DFT results

1. CdZrCSe [P3m1], (11-20) surface, 6.0 Å film: DFT (PBE) ionization potential 3.55 eV